Computed values

crystal & case & functional & remark & result \\
\hline
clean Ru(0001) & reaction Ru(tmm)(CO)3 → Ru(tmm)(CO)2* + CO* (Ru(tmm)(CO)3 = tricarbonyl(trimethylenemethane)ruthenium) at a full inhibitor layer of bis(dimethylamino)dimethylsilane (bound by SiMe2(NMe2)2 → SiC6H17N2* + ½ H2; 1.9 per nm²), 1.57 nm² surface unit cell, gas-phase pressure of 10 Pa & transition-state theory on r²SCAN+rVV10 & not checked against measurements; from a constrained structure, not a true saddle; the inhibitors move aside, over an unknown barrier; the top may be a constrained point on the way into the layer; with estimated vibrations & log10 of the prefactor of the reaction from the adsorbed state in s⁻¹ at 250 °C 12.1; log10 of the first-order rate constant for reaction of the adsorbed species, in s⁻¹, at 250 °C 0.2 \\
non-crystalline Al2O3 with 7.2 surface OH groups per square nanometer & reaction O-H* + MoF6 → O-MoF5* + HF at a full inhibitor layer of ethanol (bound by EtOH + OH* → C2H5O* + H2O; 5.4 per nm²), 1.11 nm² surface unit cell, gas-phase pressure of 10 Pa & transition-state theory on r²SCAN+rVV10 & not checked against measurements; from a constrained structure, not a true saddle; one patch of a glass that a learned potential made; the slab has a lower form; with estimated vibrations & log10 of the prefactor of the reaction from the adsorbed state in s⁻¹ at 400 °C 13.2; log10 of the first-order rate constant for reaction of the adsorbed species, in s⁻¹, at 400 °C 9.3 \\
amorphous SiO2 with 4.1 OH per nm² & reaction O-H* + Mo(C6H6)2 → O-Mo(C6H6)(C6H6·H)* at a full inhibitor layer of bis(dimethylamino)dimethylsilane (bound by SiMe2(NMe2)2 + H* → SiC4H12N* + C2H7N; 2.1 per nm²), 1.45 nm² cell, gas at 10 Pa & transition-state theory on r²SCAN+rVV10 & not checked against measurements; one patch of a glass that a learned potential made; the slab has a lower form; with estimated vibrations & log10 of the prefactor of the reaction from the adsorbed state in s⁻¹ at 250 °C 12.0; log10 of the first-order rate constant for reaction of the adsorbed species, in s⁻¹, at 250 °C -10.0 \\
clean Mo(110) & reaction [C4H7O]* + HfCl4 → Cl* + [C4H7O]HfCl3* at a full inhibitor layer of butanal (bound by butanal → C4H7O* + ½ H2; 5.9 per nm²), 1.54 nm² surface unit cell, gas-phase pressure of 10 Pa & transition-state theory on r²SCAN+rVV10 & not checked against measurements; a higher saddle may lie on the way; an unconfirmed saddle; with estimated vibrations & log10 of the prefactor of the reaction from the adsorbed state in s⁻¹ at 250 °C 12.5; log10 of the first-order rate constant for reaction of the adsorbed species, in s⁻¹, at 250 °C -4.8 \\
clean Cu(111) & reaction [C8H20NSi]* + HfCl4 → Cl* + [C8H20NSi]HfCl3* at a full inhibitor layer of butyl(dimethylamino)dimethylsilane (bound by SiMe2(nBu)(NMe2) → SiC8H20N* + ½ H2; 1.3 per nm²), 1.48 nm² surface unit cell, gas-phase pressure of 10 Pa & transition-state theory on r²SCAN+rVV10 & not checked against measurements; with estimated vibrations & log10 of the prefactor of the reaction from the adsorbed state in s⁻¹ at 250 °C 13.6; log10 of the first-order rate constant for reaction of the adsorbed species, in s⁻¹, at 250 °C 2.6 \\
β-Si3N4(0001) with 6.0 OH/nm² and 6.0 NH/nm² & reaction EtOH → OEt* + H* (by O-H scission, opening one of the surface's Si-N bonds; EtOH = ethanol), 1.50 nm² surface unit cell, gas-phase pressure of 10 Pa & transition-state theory on r²SCAN+rVV10 & this method missed its lab check on sticking probabilities; the slab has a lower form; with estimated vibrations & log10 of the prefactor of the reaction from the adsorbed state in s⁻¹ at 250 °C 12.6; log10 of the first-order rate constant for reaction of the adsorbed species, in s⁻¹, at 250 °C -8.9 \\
amorphous HfO2 with 6.7 OH per nm² & reaction [C5H7O2]* + MoCl5 → Cl* + [C5H7O2]MoCl4* at a full inhibitor layer of acetylacetone (enol) (bound by Hacac + OH* → C5H7O2* + H2O; 3.3 per nm²), less one molecule per cell,, 1.19 nm² cell, gas at 10 Pa & transition-state theory on r²SCAN+rVV10 & not checked against measurements; its electronic state is in doubt; one patch of a glass that a learned potential made; with estimated vibrations & log10 of the prefactor of the reaction from the adsorbed state in s⁻¹ at 400 °C 12.0; log10 of the first-order rate constant for reaction of the adsorbed species, in s⁻¹, at 400 °C 4.9 \\
clean TiN(100) surface & reaction WF6 → WF6* (between the inhibitors) at a full inhibitor layer of acetylacetone (enol) (bound by Hacac → C5H7O2* + ½ H2; 3.4 per nm²), less one molecule per cell,, 1.78 nm² surface unit cell, gas-phase pressure of 10 Pa & transition-state theory on r²SCAN+rVV10 & not checked against measurements; from a constrained structure, not a true saddle; its electronic state is in doubt; the adsorbed precursor is ionized, so this holds only at about one per cell; the top may be a constrained point on the way into the layer; with estimated vibrations & log10 of the prefactor of the reaction from the adsorbed state in s⁻¹ at 400 °C 12.2; log10 of the first-order rate constant for reaction of the adsorbed species, in s⁻¹, at 400 °C 9.9 \\
clean W(110) & reaction BuPO3H2 → C4H10O3P* + H* (by C-H scission; BuPO3H2 = butylphosphonic acid), 1.13 nm² surface unit cell, gas-phase pressure of 10 Pa & transition-state theory on r²SCAN+rVV10 & this method missed its lab check on sticking probabilities; with estimated vibrations & log10 of the prefactor of the reaction from the adsorbed state in s⁻¹ at 250 °C 12.6; log10 of the first-order rate constant for reaction of the adsorbed species, in s⁻¹, at 250 °C 7.3 \\
non-crystalline Ta2O5 with 4.7 surface OH groups per square nanometer & reaction Ru(tmm)(CO)3 → Ru(tmm)(CO)2* + CO (Ru(tmm)(CO)3 = tricarbonyl(trimethylenemethane)ruthenium) at a full inhibitor layer of aniline (bound by aniline + OH* → C6H6N* + H2O; 3.9 per nm²), 1.27 nm² surface unit cell, gas-phase pressure of 10 Pa & transition-state theory on r²SCAN+rVV10 & not checked against measurements; from a constrained structure, not a true saddle; one patch of a glass that a learned potential made; the slab has a lower form; with estimated vibrations & log10 of the prefactor of the reaction from the adsorbed state in s⁻¹ at 250 °C 12.8; log10 of the first-order rate constant for reaction of the adsorbed species, in s⁻¹, at 250 °C -26.1 \\